Calculated properties

Within PBEsol+SOC, the (11-20) face of As2CoO6 (P-31m, trigonal) (7.2 Å thick film) (remark: not the ground state; doubtful: it includes the strain energy of another functional's geometry) is found to have an E_surf of 1.24 J/m2.

Within SCAN+rVV10, a neutral molybdenum-site vacancy (V_{Mo}) (next to 8 Nb) in Mo5Nb4 (P-3m1, trigonal) (cell size N_atoms = 36) is found to have a N(E) within ~0.4 eV of EF of 0.599 states/eV per atom.

Within HSE, the (1 0 0) face of Ag3Al (C2/m, monoclinic) (4.0 Å thick film) (remark: doubtful: the cells may differ in a second way, such as a distortion that only some of them made, so their differences needn't come from the stated change) is found to have a N(E) within ~0.2 eV of EF of 0.235 states/eV per atom.

The (110) surface of Ni3AuZn2 (P4/mmm) (5.9 Å film) was studied in r²SCAN, where its mean nearest-neighbour distance equals 2.446 angstrom, its extent of the slab's atomic coordinates along the surface normal equals 4.176 angstrom and its shortest interatomic distance equals 2.356 angstrom.

CoNiZnZr (F-43m, cubic) was studied in MACE-MPA-0 (machine-learned potential), where its heat of formation equals -0.31 eV per atom.

Within r²SCAN+rVV10, GeS15Ta8 (R3m, rhombohedral) is found to have a N(E) within ~0.4 eV of EF of 0.476 states/eV per atom.

Within LDA, Ga6PAs2Sb3 (Cm) (remark: doubtful: the k-points may have missed a band edge, or a crossing of bands) is found to have a calculated occupied-unoccupied gap of 0.124 eV.

PtTe2 (Pnma, orthorhombic) was studied in MS1, where its N(E) within ~0.4 eV of EF equals 0.394 states/eV per atom.